{"formula": "ordered Ga0.5Al0.5N", "case": "(11-20)-oriented film, thickness of about 8 Å, with substitution of the outermost Ga by In", "xc": "HSE06@PBE", "calculated bandgap [eV]": 2.32}
{"formula": "Ir2P (diiridium phosphide)", "case": "(111)-oriented film, thickness of about 10 Å, with substitution of the outermost Ir by Co", "xc": "r²SCAN", "calculated bandgap [eV]": 0.00}